DFT results

compound	space group	case	functional	remark	result
InSbSTe₂	Pm	-	r²SCAN+D3(BJ)	-	volume 29.0 Å³ per atom
AuCoF₆	-	Rh atom occupying a Co lattice site (Rh_Co) in a sheet, substituted fraction x = 1/4	HSE06 hybrid DFT	-	lattice constant a 4.812 Å; lattice constant b 5.447 Å; height between the outermost atoms 2.987 Å; mean distance from the doped site to its 2 nearest neighbours 1.919 Å; change in area per atom -2.122 %
Ni₇Al	I4/mmm	-	GGA-PBEsol	-	energy of formation -0.21 eV per atom
Cd₂ZnSeTe₂	Cmc2₁	(010) surface plane, film 11.4 angstroms in thickness	sX-LDA	-	calculated band gap 1.85 eV
In₅GaP₄Sb₂	P3m1	neutral vacancy on the In sublattice (V_In) (site 5 of 5), 36-atom simulation cell, with respect to the elemental phases	GGA-PBEsol	-	defect formation energy 1.27 eV
Fe₂Pt₅Pd₅	C2/m	neutral Fe-on-Pt antisite defect (Fe_Pt) (next to 2 Fe, 7 Pd and 3 Pt), 36 atoms per supercell	r2SCAN meta-GGA	-	density of states within about 0.4 eV of the Fermi level 0.748 states/eV per atom; spin polarisation near the Fermi level -23.93 %; net spin moment of the cell 33.58 μB; largest spin moment on one atom 3.574 μB
V₆Mo	C2/m	(100) surface plane, film 4.4 angstroms in thickness	r2SCAN meta-GGA	-	surface energy 2.95 J/m²
GaAl₂P₃	P31m	(101̄0) surface plane, film 5.8 angstroms in thickness	optB88-vdW	doubtful: it includes the strain energy of another functional's geometry	surface energy 1.00 J/m²
Co₂Pd₂Ni	R3m	(112̄0) surface plane, film 6.5 angstroms in thickness	PET-OMat-S (machine-learned potential)	-	surface energy 1.74 J/m²
Mg₂Cd₃Se₃Te₂	Cm	neutral vacancy on the Te sublattice (V_Te) (next to 1 Cd and 3 Mg), 30-atom simulation cell, with respect to the elemental phases	r2SCAN meta-GGA	-	defect formation energy 3.31 eV
MgY₅Sc₄	P4/mmm	(110) surface plane, film 9.7 angstroms in thickness	HSE06 hybrid DFT	doubtful: it includes the strain energy of another functional's geometry	surface energy 1.04 J/m²
Sn₄PtS₈Se₂	P3m1	Bi atom occupying a Se lattice site (Bi_Se) (next to 3 Pt), substituted fraction x = 1/6	r²SCAN+D3(BJ)	-	lattice constant a 3.690 Å; lattice constant c 28.96 Å; mean distance from the doped site to its 3 nearest neighbours 2.718 Å; change in volume per atom 0.152 %
Ca₃SiO	Pm3̄m	Bi atom occupying a Si lattice site (Bi_Si), substituted fraction x = 1/7	PET-OMAD-S (machine-learned potential)	-	substitution energy -0.88 eV
V₃Ru	Fm3̄m	-	DFT-LDA	-	density of states within about 0.2 eV of the Fermi level 0.572 states/eV per atom; mean Fermi velocity 4.898 10⁵ m/s
Sc2Ru3In	Cmmm	(100) surface, 4.4 Å film	r2SCAN meta-GGA	-	density of states within about 0.2 eV of the Fermi level 1.324 states/eV per atom
Ti₆C₂NO₃	C2/m	-	HSEsol	-	density of states within about 0.4 eV of the Fermi level 0.311 states/eV per atom
MgZnIn	P6̄m2	(112̄0) surface plane, film 9.3 angstroms in thickness	r2SCAN meta-GGA	-	mean distance to the nearest neighbour 2.847 Å; distance between the film's outermost nuclei 7.827 Å; shortest distance between two atoms 2.730 Å
GeSiO4	Pc	-	rigid-ion Morse (force field)	doubtful	volume 18.2 Å³ per atom
Be2Zn2STe3	P-4m2	Cu substituting for Be, 1 in 8	PET-OMat-S (machine-learned potential)	-	substitution energy 0.60 eV
BaFeCoP₂	I4̄m2	neutral vacancy on the Fe sublattice (V_Fe), 25-atom simulation cell, with respect to the elemental phases	vdW-DF-cx	doubtful: it includes the strain energy of another functional's geometry	defect formation energy 1.67 eV
Ba2AuCu	Pmc21	neutral Ba vacancy (next to 4 Au and 3 Cu), 32-atom cell, from the pure elements	HSE06 hybrid DFT	doubtful: it includes the strain energy of another functional's geometry	defect formation energy 1.56 eV
PtSn₂Nb₂S₁₀	Cm	-	HISS	doubtful	hole mass (harmonic mean over directions) 0.680 m_e
EuZn₁₁	I4₁/amd	Li atom occupying a Zn lattice site (Li_Zn) (site 1 of 3), substituted fraction x = 1/22	GGA-PBEsol	-	lattice constant a 10.49 Å; lattice constant c 6.692 Å; mean distance from the doped site to its 12 nearest neighbours 2.801 Å; change in volume per atom 0.335 %
PdBr3	C2/m	sheet, 3 layers	rVV10	doubtful: the cells may differ in a second way, such as a distortion that only some of them made, so their differences needn't come from the stated change	density of states within about 0.2 eV of the Fermi level 0.830 states/eV per atom